homogeneous gas-phase protolytic reaction between MoCl4 and CH3SH producing Mo(CH3S)Cl3 and HCl
functional: PW6B95-D3(BJ)//ωB97X-D3(BJ)
remark: the same calculation in ωB97M-V missed its lab check on activation energies
activation enthalpy at 298 K (from separated reactants, triplet path): 20.4 kJ/mol

gas-phase abstraction Ti(CH3)2Cp2 + H → Ti(CH2)(CH3)Cp2 + H2
functional: r²SCAN-D4//ωB97X-D3(BJ)
remark: the same calculation in ωB97M-V missed its lab check on activation energies
activation enthalpy at 298 K (from separated reactants, doublet path): -11.6 kJ/mol

exchange reaction AlF3(g) + SiCl(CH3)3(g) → AlClF2(g) + SiF(CH3)3(g)
functional: PW6B95-D3(BJ)//ωB97X-D3(BJ)
remark: not checked against measurements; the saddle lies below the separated products
activation enthalpy at 298 K (from separated reactants, singlet path): -28.5 kJ/mol

homogeneous gas-phase protolytic reaction between SiCl4 and CH3SH producing SiCl3SCH3 and HCl
functional: r²SCAN-D4//ωB97X-D3(BJ)
remark: the same calculation in ωB97M-V missed its lab check on activation energies
activation enthalpy at 298 K (from separated reactants, singlet path): 109.0 kJ/mol

the gas-phase protolysis SiH2I2 + H2O2 → SiH2IOOH + HI
functional: CCSD(T)//ωB97X-D3(BJ)
remark: the same calculation in ωB97M-V missed its lab check on activation energies; part of the path wasn't followed, so the barrier may be higher; its basis overbinds saddles with such heavy atoms, so the barrier is probably too low
activation enthalpy at 298 K (from separated reactants, singlet path): 56.4 kJ/mol

the gas-phase silylation NbBr5 + Si2Cl6 → Nb(SiCl3)Br4 + SiBrCl3
functional: r²SCAN-D4//ωB97X-D3(BJ)
remark: not checked against measurements
activation enthalpy at 298 K (from separated reactants, singlet path): 179.2 kJ/mol

exchange reaction ZrF4(g) + SiH2I2(g) → ZrF3I(g) + SiH2FI(g)
functional: PBE0-D3(BJ)//ωB97X-D3(BJ)
remark: not checked against measurements
activation enthalpy at 298 K (from separated reactants, singlet path): 37.2 kJ/mol

the gas-phase protolysis SiH2Cl2 + CH3SH → SiH2ClSCH3 + HCl
functional: r²SCAN-D4//ωB97X-D3(BJ)
remark: the same calculation in ωB97M-V missed its lab check on activation energies; part of the path wasn't followed, so the barrier may be higher
activation enthalpy at 298 K (from separated reactants, singlet path): 76.9 kJ/mol